Task: estimate the r²SCAN+rVV10 result for hydroxylated monoclinic HfO2(-111) at 2.3 terminal and 2.3 bridging OH per 100 Å², after adsorbing 0.8 HCl per 100 Å² (1.31 nm² cell) (remark: from a provisional projection).
Answer: mean Cl-Hf ICOHP (added Cl bonded to 1 Hf) -4.36 eV and mean Cl-Hf bond order ICOBI (added Cl bonded to 1 Hf) 0.71